Formula & Space group & Theory & off-diagonal share of the phonon thermal conductivity at 300 K (r2SCAN including dispersion interactions) [%] & Average frequency-normalised phonon broadening at 300 K from r2SCAN including dispersion interactions [%] \\
\hline
Ba$_{2}$Cu$_{2}$La$_{3}$NdO$_{10}$ & Amm2, #38 & Boltzmann equation in r2SCAN+rVV10 & 15.4 & 2.6 \\